{"formula": "trirutile zinc tantalate", "lab value": "ZnTa2O6 (Pbcn): band gap 4.36 eV", "xc": "G0W0 with spin-orbit coupling", "calculated band gap [eV]": 4.8}
{"formula": "Cs2HgSnTe4", "sg": "Fddd", "xc": "an optimally tuned hybrid with spin-orbit coupling", "calculated band gap [eV]": 1.7}
{"formula": "CaZnSi7P2", "sg": "P21/m", "xc": "HSE06", "calculated band gap [eV]": 0.3}
{"formula": "KAuH3", "sg": "Cmmm", "xc": "r2SCAN+rVV10", "calculated band gap [eV]": 0.1}
{"formula": "Ca2Bi2Te5", "sg": "P-3m1", "xc": "r2SCAN+rVV10", "calculated band gap [eV]": 1.1}
{"formula": "CuSn2SbTe4", "sg": "R3m", "xc": "HSE06", "calculated band gap [eV]": 0.2}
{"formula": "MgGa2Si2As4", "sg": "C2/m", "xc": "HSE06", "calculated band gap [eV]": 0.7}
{"formula": "AuSbTe", "sg": "P213", "xc": "HSE06", "calculated band gap [eV]": 0.0}
{"formula": "MgGa2SnP4", "sg": "I-4", "xc": "HSE06", "calculated band gap [eV]": 1.8}
{"formula": "CoCuAl3", "sg": "P4/nmm", "xc": "r²SCAN", "calculated band gap [eV]": 0.0}
{"formula": "InGa12AlN14", "sg": "Pmc21", "xc": "HSE06", "calculated band gap [eV]": 3.0}
{"formula": "NaAsSeS", "sg": "Cc", "xc": "DD-r2SCANH with spin-orbit coupling", "calculated band gap [eV]": 1.8}
{"formula": "Ge4TeSe3", "sg": "R3m", "xc": "HSE06", "calculated band gap [eV]": 0.4}
{"formula": "MgZn2As2", "sg": "P-3m1", "xc": "r²SCAN", "calculated band gap [eV]": 0.5}
{"formula": "Ca2ScIn2GaO8", "sg": "C2/m", "xc": "HSE06", "calculated band gap [eV]": 3.9}
{"formula": "LiYCd2Te4", "sg": "P3m1", "xc": "r2SCAN+rVV10", "calculated band gap [eV]": 0.9}
{"formula": "MgZn7Se8", "sg": "F-43m", "xc": "HSE06", "calculated band gap [eV]": 2.4}
{"formula": "Mg3Zn9As8", "sg": "I212121", "xc": "HSE06", "calculated band gap [eV]": 1.3}
{"formula": "ordered Ba0.8Sr0.2O", "sg": "Cmcm", "xc": "HSE06", "calculated band gap [eV]": 3.5}
{"formula": "Ba11InSb2As7", "sg": "Iba2", "xc": "HSE06", "calculated band gap [eV]": 1.4}
{"formula": "CaHf3S6", "sg": "I41/amd", "xc": "r2SCAN+rVV10", "calculated band gap [eV]": 0.0}
{"formula": "Li2ZnGeS4", "sg": "I-4", "lab value": "Li2ZnGeS4 (α, orthorhombic): band gap 4.07 eV", "xc": "HSE06", "calculated band gap [eV]": 3.9}
{"formula": "AlTa3O6", "sg": "P6322", "xc": "HSE06", "calculated band gap [eV]": 2.3}
{"formula": "Nd2Cd6S9", "sg": "P31m", "xc": "r²SCAN", "remark": "4f levels left out", "calculated band gap [eV]": 2.0}
{"formula": "ordered WTe0.5Se0.5S", "sg": "Cm", "xc": "r2SCAN+rVV10", "calculated band gap [eV]": 1.0}
{"formula": "GeSi2", "sg": "P-3m1", "xc": "r2SCAN+rVV10", "calculated band gap [eV]": 0.7}
{"formula": "Li2WN2", "sg": "R3m", "xc": "r²SCAN", "calculated band gap [eV]": 0.0}
{"formula": "wurtzite boron nitride", "lab value": "BN (hexagonal, P63/mmc): band gap 6.4 eV (approximate)", "xc": "HSEsol", "calculated band gap [eV]": 6.4}
{"formula": "ScSiO2N", "sg": "C2/m", "xc": "DD-r2SCANH", "calculated band gap [eV]": 4.6}
{"formula": "Ti2Ta2O9", "sg": "C2/m", "xc": "HSE06", "calculated band gap [eV]": 3.3}
{"formula": "AlCrF6", "sg": "P312", "xc": "r2SCAN+U", "calculated band gap [eV]": 3.8}
{"formula": "Ba3ZrSnO6", "sg": "R-3c", "xc": "HSE06", "calculated band gap [eV]": 2.2}